DFT results

Within a learned potential, at 300 K with vibrations, on a structure that the potential relaxed and DFT didn't, Li₄ICl₃ in #223 is found to have a volume at 300 K with vibrations by a learned potential of 21.03 Å³ per atom.
Within GGA-PBEsol, Ga₃Al in #221 is found to have a density of 5.70 g/cm³, an energy above competing phases of 30 meV/atom and a states at Fermi level of 0.39 per eV per atom.
rhombohedral BaTiO₃ was studied in r2SCANh, where its calculated band gap equals 3.76 eV. Measurements on BaTiO3 (tetragonal, P4mm) find a band gap of 3.2 eV (approximate).
Ni₇O₈ in #225 was studied in r2SCAN+U, where its shear modulus equals 99 GPa and its Young's modulus equals 252 GPa.